## Rb$_2$PdSSe (space group Cm, no. 8)
GGA-PBEsol results
enthalpy of formation: -0.9 eV atom⁻¹